Simulation summary

an isolated pair of neutral Mg and Zn atoms (lowest electronic state found, relative to the separate atoms) was studied in scalar-relativistic PBE0 (remark: not checked against measurements), where its two-body interaction energy at 3 Å separation equals -0.027 eV.